Computed values

Formula & System & Functional & Remark & Intensity-weighted ⟨ν̃_harm⟩ [cm^-1] & Anharmonic frequency (Morse estimate) [cm^-1] & Harmonic freq. (deuterated, H → D) [cm^-1] \\
\hline
Si(100)-(2×1), with one NH2 and one H on each dimer, and every NH2 on the same side of the row & band of the antisymmetric N-H stretch of NH2 bonded to Si (2 modes per cell) at the reacting site after the step N-H* + HfCl4 → N-HfCl3* + HCl, 1.2 nm² cell & r²SCAN+rVV10 & the product may have lower forms & 3579 & 3420 & 2637 \\